Simulation summary

compound, space group, system, functional, remark, result
hexagonal plutonium trihydride (PuH3), No. 194, -, BLYP, not the ground state, DOS near EF (about ±0.4 eV) 1.036 states/eV per atom; spin polarisation near the Fermi level 95.44 %; max. atomic spin moment ms 4.872 μ_B
tetragonal Zr2PdAu, No. 123, "Cu-for-Au substitution (Cu_Au), substituted fraction x = 1/8", r²SCAN+SOC, -, DOS near EF (about ±0.4 eV) 0.966 states/eV per atom
tetragonal TaV2Mn3, No. 123, "neutral Mn-on-vanadium antisite defect (Mn_V), 24 atoms/cell", GGA-PBEsol, -, DOS near EF (about ±0.4 eV) 0.661 states/eV per atom; spin polarisation near the Fermi level 18.35 %; net spin magnetization integrated over the cell 1.639 μ_B; max. atomic spin moment ms 1.774 μ_B
orthorhombic Sr2Au2Ge3, No. 63, -, mBEEF, -, DOS near EF (about ±0.4 eV) 0.323 states/eV per atom